Computed values

| formula | space group | theory | calculated energy gap [eV] |
|---|---|---|---|
| Zn3NCl2I | Pm | PBEsol+SOC | 1.26 |
| MgAs2O6 | C2/m | HSE06 | 4.62 |